Sn₃Ti₅B [No. 193] was studied in r2SCAN, where its mean Bader basin volume (Ti) equals 11.5 Å³, its mean Bader basin volume (Sn) equals 27.2 Å³ and its mean Bader basin volume (B) equals 14.4 Å³.

Sr2Ir3Zn2 [C2/m] was studied in r2SCAN, where its computed band gap equals 0.00 eV.

CaPtGe2 [Immm] was studied in r2SCAN, where its states at Fermi level with spin-orbit coupling equals 0.30 per eV per atom.

Ga₅Ir₂La [No. 71] was studied in r2SCAN, where its elastic constant (C44) equals 39.3 GPa, its elastic constant (C55) equals 28.2 GPa and its elastic constant (C66) equals 55.7 GPa.

Within r2SCAN, SrPt2Zn2 [I4/mmm] is found to have a states at the Fermi level per eV per atom of its element (Sr 4d) of 0.54, a states at the Fermi level per eV per atom of its element (Pt 5d) of 0.13 and a states at the Fermi level per eV per atom of its element (Zn 3d) of 0.009.

C₁₇H₂₁BrO [No. 4] was studied in r2SCAN+rVV10, where its electron density of states mass equals 2.9 m_e, its effective density of conduction states at 300 K equals 1.2e+20 per cm³, its distance to the next conduction band equals 0.18 eV, its hole mass equals 4.4 m_e, its hole density of states mass equals 6.9 m_e and its effective density of valence states at 300 K equals 4.5e+20 per cm³.

Within r2SCAN, SnIn₃Ag₃S₈ [No. 166] is found to have a bulk over shear modulus of 3.00, a longitudinal sound speed of 4.16 km/s, a transverse sound speed of 2.00 km/s, a mean sound speed of 2.25 km/s, a Debye temperature of 242 K and a minimum lattice thermal conductivity of 0.59 W/(m K).

Sn₂ZrSc₃ [No. 115] was studied in r2SCAN, where its resistivity times mean free path along worst axis equals 79.3 ×10⁻¹⁶ Ω m².